crystal  case  method  remark  principal ⁹¹Zr hyperfine value (smallest in size) [MHz]  principal ⁹¹Zr hyperfine value (middle in size) [MHz]  principal ⁹¹Zr hyperfine value (largest in size) [MHz]
monoclinic ZrO2  Sc–Sc defect pair (ScZr–ScZr), charge -1, spin 1/2, about C1 symmetry, nucleus: Zr with 7 O at 2.05 to 2.24 Å, 2.24 Å from the atom with the most spin  HSE06  this charge is never the stable one; the isotropic part is numerically unsure by about 3 MHz; the isotropic part lacks core polarization  8.74  9.38  10.7